At the HSE06 (relaxed in HSE06) level, one F atom replacing one O atom in amorphous In-Ga-Zn oxide (In:Ga:Zn atomic ratio 2:3:1) (host O site with Ga/Zn/Zn/In neighbours originally at 1.91/1.95/1.98/2.20 Å) (remark: a learned potential made the glass; not checked against measurements; one site in one model; a lower form of another sort isn't counted) shows a reaction energy for filling the oxygen vacancy with ½F₂ (charge state 0 → +1, Fermi level at the CBM, negative if favorable) of -3.91 eV and a reaction energy for filling the oxygen vacancy with ½F₂ (charge state +2 → +1, Fermi level at the CBM, negative if favorable) of -4.98 eV.
At the HISS level, one Cl atom replacing one O atom in amorphous In-Ga-Zn oxide (In:Ga:Zn atomic ratio 1:4:1) (mean value over the sites) (remark: a learned potential made the glass; not checked against measurements; the sites that gave a value needn't be typical) shows a reaction energy for filling the oxygen vacancy with ½Cl₂ (charge state 0 → +1, Fermi level at the CBM, negative if favorable) of -1.49 eV and a reaction energy for filling the oxygen vacancy with ½Cl₂ (charge state +2 → +1, Fermi level at the CBM, negative if favorable) of -2.73 eV.